First-principles data

When polar orthorhombic (Pca21) Hf0.5Zr0.5O2 with N on 3.12% of the anion sites and compensating vacancies on 1.56% of the O sites (clamped to the polar phase's (111) plane at +2% biaxial strain, in its own lowest orientation, one quasi-random Hf16Zr16O61N2 cell) is calculated with LDA (remark: not checked against measurements), the energy relative to the polar orthorhombic Pca2_1 film is 0.0 meV per formula unit.

We ran HSE06 on r2SCAN+rVV10 geometries on the P21/c phase of Hf0.5Zr0.5O2 (on a (101) polar-phase template at -1% epitaxial strain, in its own energetically favored orientation, one Hf16Zr16O64 quasirandom configuration) (remark: not checked against measurements; the monoclinic phase is strongly distorted) and found that its energy relative to the polar orthorhombic Pca2_1 film is 17.7 meV per formula unit.

We ran r²SCAN on P21/c ZrO2 with N substituting on 3.12% of anion sites, charge-balanced by O vacancies at 1.56% site concentration (coherent with the polar phase's (001) plane at 0% biaxial strain, in its own energetically preferred orientation, Zr32O61N2 simulation cell) (remark: not checked against measurements) and found that its energy relative to the polar orthorhombic Pca2_1 film is -48.7 meV per formula unit.

When charge-compensated Gd-doped tetragonal ZrO2 (P42/nmc) with Gd on 12.5% of cation sites and vacancies on 3.12% of O sites (on a (001) polar-phase template at 0% epitaxial strain, in its own energetically favored orientation, one Zr28Gd4O62 quasirandom configuration) is calculated with PBEsol (remark: the same calculation in r2SCAN+rVV10 missed its lab check; a more distorted form of the stress-free polar phase is lower; the tetragonal cell is distorted, and is tetragonal only on average), the energy relative to the polar orthorhombic Pca2_1 film is -25.2 meV per formula unit.